compound; space group; theory; result
Sn2SiGeO8; Pmmn; r²SCAN; atomic volume 10.3 Å³/atom
Sn2GeSi5; Cmm2; PET-OMat-S (machine-learned potential); min. optical phonon freq. at Γ (imag. as negative) 63.34 cm^-1